r2SCAN+rVV10 gives a sheet of Mn2Ga2Se5 (two layers, parallel, Se over Se) (remark: doubtful) a spin polarisation near the Fermi level of 72.87 %.